{"formula": "bare Ru(10-10)", "case": "recoil ejection of Ru from the surface, kick along the outward normal to the Ru atom, which has 8 Ru-Ru bonds to the surface and is outermost, 0.92 nm² cell at 0 K, one trajectory after a recoil of 8.388 eV", "xc": "r2SCAN molecular dynamics", "restoring force on Ru at 150.46 fs [eV/Å]": 0.64, "restoring force on Ru at 198.46 fs [eV/Å]": 0.24}